DD-RSH-CAM with spin-orbit coupling predicts that tetragonal Bi2O7Se2 (space group No. 138) has a theoretical excess of the least direct gap over the band gap by DD-RSH-CAM of 0.07 eV.
DD-RSH-CAM with spin-orbit coupling predicts that monoclinic KTeOF3 (space group No. 4) has a theoretical excess of the least direct gap over the band gap by DD-RSH-CAM of 0.07 eV.
DD-RSH-CAM with spin-orbit coupling gives tetragonal NH4In4Br5 (space group No. 81) a theoretical excess of the least direct gap over the band gap by DD-RSH-CAM of 0.00 eV.
DD-RSH-CAM with spin-orbit coupling predicts that CuAl2Si2As5 (space group P1) has a theoretical excess of the least direct gap over the band gap by DD-RSH-CAM of 0.45 eV.
DD-RSH-CAM with spin-orbit coupling predicts that Bi2Br5Cl (space group Pm) has a theoretical excess of the least direct gap over the band gap by DD-RSH-CAM of 0.00 eV.
DD-RSH-CAM with spin-orbit coupling gives trigonal Be8BAsSe2S6 (space group No. 156) a theoretical excess of the least direct gap over the band gap by DD-RSH-CAM of 1.14 eV.
DD-RSH-CAM with spin-orbit coupling gives triclinic ordered Zr0.5Ti0.5NbO3N (space group No. 2) a theoretical excess of the least direct gap over the band gap by DD-RSH-CAM of 0.01 eV.
DD-RSH-CAM with spin-orbit coupling predicts that Li5MgZnAs3 (space group P3m1) has a theoretical excess of the least direct gap over the band gap by DD-RSH-CAM of 0.25 eV.